DFT results

fluorite CaF2, interstitial copper by r2SCAN with HSE06 band edges -> zero phonon line (electron capture at charge +2) 6.45 eV, relaxation energy (electron capture at charge +2) 2.21 eV, mean phonon energy (electron capture at charge +2) 47 meV, lower bound on the Huang Rhys factor (electron capture at charge +2) 46.6, classical barrier to nonradiative capture (electron capture at charge +2) 2.03 eV, emission peak if radiative (electron capture at charge +2) 4.24 eV
OsSbSe (P2_1/c, No. 14), selenium vacancy defect by r2SCAN with HSE06 band edges (remark: further charges may be stable) -> zero phonon line (hole capture at charge -2) 0.97 eV, relaxation energy (hole capture at charge -2) 0.12 eV, mean phonon energy (hole capture at charge -2) 20 meV, lower bound on the Huang Rhys factor (hole capture at charge -2) 5.9, classical barrier to nonradiative capture (hole capture at charge -2) 1.58 eV, emission peak if radiative (hole capture at charge -2) 0.85 eV
Ba2TiOF6 (Cc, No. 9), sulfur replacing fluorine, site 4a at 0.06 0.41 0.18 by r2SCAN with HSE06 band edges (remark: further charges may be stable) -> zero phonon line (hole capture at charge -1) 3.25 eV, relaxation energy (hole capture at charge -1) 1.26 eV, mean phonon energy (hole capture at charge -1) 54 meV, lower bound on the Huang Rhys factor (hole capture at charge -1) 23.3, classical barrier to nonradiative capture (hole capture at charge -1) 0.79 eV, emission peak if radiative (hole capture at charge -1) 1.99 eV
In2Te2Se (Cc, No. 9), nitrogen replacing selenium by r2SCAN+rVV10 with HSE06 band edges -> zero phonon line (electron capture at charge 0) 1.04 eV, relaxation energy (electron capture at charge 0) 0.42 eV, emission peak if radiative (electron capture at charge 0) 0.62 eV, emission width at 300 K (electron capture at charge 0) 0.37 eV